carborundum (SiC) (P6₃/mmc)
functional: WC
remark: doubtful: it includes the strain energy of another functional's geometry
relative total energy (P3m1 phase taken as zero): 745.0 meV/atom